Simulation summary

1. Ca2NBr in R-3m, neutral nitrogen vacancy defect (v_N), 28-atom cell, from the pure elements: r²SCAN E_form 4.29 eV
2. Cl$_6$LiNa$_2$Sc in #146, neutral scandium antisite on the sodium site (site 2 of 2), relative to the pure elements, supercell of 40 atoms: HSE (remark: doubtful: it includes the strain energy of another functional's geometry) E_form 1.50 eV
3. K2Li2PbO4 in C2/m, neutral K interstitial, 27-atom cell, from the pure elements: DFT-LDA (remark: doubtful: it includes the strain energy of another functional's geometry) E_form 0.88 eV
4. Sr3CaO4 in Pm-3m, neutral calcium antisite on the strontium site (Ca_Sr), 32-atom cell, from the pure elements: HSE E_form -0.39 eV
5. Sc7AlN8 in P2/m, neutral scandium vacancy defect (v_Sc) (site 3 of 5), 32-atom cell, from the pure elements: GGA-PBEsol (remark: doubtful) E_form 9.84 eV
6. TaNb5C3 in R3, neutral niobium antisite on the tantalum site (Nb_Ta), 36-atom cell, from the pure elements: GGA-PBEsol E_form 0.18 eV
7. Mg14InBi in P-6m2, neutral magnesium vacancy defect (v_Mg) (next to 1 Bi, 1 In and 10 Mg), 48-atom cell, from the pure elements: r²SCAN E_form 0.55 eV
8. Ca4ZnSn2 in R-3m, neutral Ca vacancy (5-fold site), 28-atom cell, from the pure elements: r²SCAN+rVV10 E_form 1.79 eV
9. Ag3ZnAl6 in P-3m1, neutral silver antisite on the zinc site (Ag_Zn), 40-atom cell, from the pure elements: PET-OMat-S (machine-learned potential) E_form -0.20 eV
10. InAlSb2 in P-4m2, neutral indium vacancy defect (v_In), 32-atom cell, from the pure elements: DFT-LDA (remark: doubtful: it includes the strain energy of another functional's geometry) E_form 2.52 eV
11. Zn7Al in C2/m, neutral hydrogen interstitial (H_i), 32-atom cell, Al-rich: optB88-vdW (remark: doubtful: it includes the strain energy of another functional's geometry) E_form 1.03 eV
12. Y2PtZn5 in P21/m, neutral zinc antisite on the platinum site (Zn_Pt), 32-atom cell, from the pure elements: r²SCAN E_form 1.49 eV
13. Sc5CO5 in C2/m, neutral native scandium interstitial (Sc_i), 33-atom cell, from the pure elements: r²SCAN E_form -0.69 eV
14. Ge5S2Se2Te in Cm, neutral Ge vacancy (next to 1 S, 3 Se and 2 Te), 30-atom cell, from the pure elements: r²SCAN (remark: doubtful: it includes the strain energy of another functional's geometry) E_form -0.04 eV
15. Mn5Si in P-62m, neutral Si-on-Mn antisite (next to 10 Mn and 2 Si), 36-atom cell, Mn-rich: GGA-PBEsol E_form 0.45 eV
16. W5MoIr5Cu in Pm, neutral iridium antisite on the tungsten site (Ir_W) (site 3 of 5), 24-atom cell, from the pure elements: optB86b-vdW (remark: doubtful: it includes the strain energy of another functional's geometry) E_form -0.14 eV